Mg2ScSn in P4/mmm, tetragonal, at 2 GPa / DFT (PBEsol) (remark: without LO-TO splitting) / ω_max(Γ) 284 cm-1
Ag2ZnO2 in Ibam, orthorhombic / DFT (r2SCAN) (remark: without LO-TO splitting) / ω_max(Γ) 625 cm-1
Hg7Se5Te2 in R-3m / DFT (r2SCAN) (remark: without LO-TO splitting) / ω_max(Γ) 135 cm-1
In6AlP5As2 in R3m / PET-OMat-S (machine-learned potential) (remark: without LO-TO splitting) / ω_max(Γ) 416 cm-1
In4Ga2As3Sb3 in P3m1, trigonal, -0.5% uniaxial strain along [1-100] / DFT (PBEsol) (remark: without LO-TO splitting) / ω_max(Γ) 241 cm-1
TaSnSSe3 in P3m1, +3% shear strain between [11-20] and [1-100] / rVV10 (remark: without LO-TO splitting) / ω_max(Γ) 302 cm-1
Ta2VCN2 in Ama2 / DFT (PBEsol) (remark: without LO-TO splitting) / ω_max(Γ) 804 cm-1
Mg2Ir2Al in Immm, orthorhombic / MACE-MPA-0 (machine-learned potential) (remark: without LO-TO splitting) / ω_max(Γ) 357 cm-1
NiAl5 in C2/m / DFT (PBEsol) (remark: without LO-TO splitting) / ω_max(Γ) 396 cm-1
Ta2VSi2 in P4/mbm, tetragonal / PET-OMAD-S (machine-learned potential) (remark: without LO-TO splitting) / ω_max(Γ) 492 cm-1
Al3N2Sb in I-4m2, tetragonal / DFT (PBEsol) (remark: without LO-TO splitting) / ω_max(Γ) 712 cm-1
Au3Rh in Pm-3m, cubic / DFT (r2SCAN) (remark: without LO-TO splitting) / ω_max(Γ) 172 cm-1
Sc4La3GaO12 in P-1, triclinic / MACE-MPA-0 (machine-learned potential) (remark: without LO-TO splitting) / ω_max(Γ) 666 cm-1
GaAl2BAs4 in Pm / DFT (r2SCAN) (remark: without LO-TO splitting) / ω_max(Γ) 584 cm-1
Ni5Al3 in Cmmm, orthorhombic, +2% biaxial strain in the (100) plane / optB88-vdW (remark: without LO-TO splitting) / ω_max(Γ) 392 cm-1
TaNb2Sb3 in Imm2, orthorhombic, at 1.5 GPa / MACE-MPA-0 (machine-learned potential) (remark: without LO-TO splitting) / ω_max(Γ) 218 cm-1
TaPt2 in Immm, at 6 GPa / EAM (force field) (remark: doubtful: it relaxed to a cell whose proportions differ from the given one's by over 8%; without LO-TO splitting) / ω_max(Γ) 151 cm-1
Mg2PbGeP4 in I-4, tetragonal / MACE-MPA-0 (machine-learned potential) (remark: without LO-TO splitting) / ω_max(Γ) 340 cm-1
Zn5S2SeTe2 in I-4m2, tetragonal / PET-OMat-S+D3(BJ) (machine-learned potential) (remark: without LO-TO splitting) / ω_max(Γ) 301 cm-1
GeSbTe3 in R3m, rhombohedral, -2.4% uniaxial strain along [1-100], other dimensions held / DFT (LDA) (remark: without LO-TO splitting) / ω_max(Γ) 191 cm-1
Cr2O in P-3m1, on the lattice of V2O / SevenNet-l3i5 (machine-learned potential) (remark: doubtful: it relaxed to a cell whose proportions differ from the given one's by over 8%; without LO-TO splitting) / ω_max(Γ) 332 cm-1
CaPtSiGe2 in I4mm, tetragonal, +2.4% biaxial strain in the (110) plane / DFT (LDA) (remark: without LO-TO splitting) / ω_max(Γ) 380 cm-1
BaSrAuAs in F-43m, cubic / DFT (PBEsol) (remark: without LO-TO splitting) / ω_max(Γ) 114 cm-1
CdGa2O4 in Fd-3m, on the lattice of CdIn2O4 / r2SCAN+D3(BJ) (remark: without LO-TO splitting) / ω_max(Γ) 561 cm-1
pyrochlore Sc2Si2O7 in Fd-3m, cubic, -3% biaxial strain in the (111) plane / DFT (PBEsol) (remark: without LO-TO splitting) / ω_max(Γ) 962 cm-1
Ta2Pd in Fmmm, orthorhombic / PET-MAD-S 1.6 (machine-learned potential) (remark: without LO-TO splitting) / ω_max(Γ) 180 cm-1
AgIrS2 in P-3m1, trigonal / rev-vdW-DF2 (remark: without LO-TO splitting) / ω_max(Γ) 323 cm-1
Ruddlesden-Popper Ba2ZrO4, +6.75% shear strain between [110] and [001] / DFT (PBEsol) (remark: without LO-TO splitting) / ω_max(Γ) 534 cm-1
Au4SnSiBi4 in Pm, monoclinic, -0.75% biaxial strain in the (001) plane / PET-MAD-S 1.6 (machine-learned potential) (remark: without LO-TO splitting) / ω_max(Γ) 330 cm-1
Sr2As2O2Te3 in C2/m, monoclinic / SevenNet-l3i5 (machine-learned potential) (remark: without LO-TO splitting) / ω_max(Γ) 602 cm-1
Sr2Sc2O5 in C2/m, monoclinic, at 2.5 GPa / DFT (PBEsol) (remark: without LO-TO splitting) / ω_max(Γ) 577 cm-1
LuScV2O8 in I-4m2, tetragonal / r2SCAN+D3(BJ)-ATM (remark: without LO-TO splitting) / ω_max(Γ) 945 cm-1